{"formula": "H interstitial in amorphous In-Ga-Zn-O (In:Ga:Zn = 2:1:1)", "case": "charge -1, with H bonded to In at 1.83 Å, In at 1.91 Å, and 2.45 Å from the nearest O", "xc": "r2SCAN", "remark": "a learned potential made the glass; this method's wavenumbers just missed their lab check", "ω_max of H (harmonic) [cm⁻¹]": 1602, "net charge on H by Bader partitioning [e]": -0.43}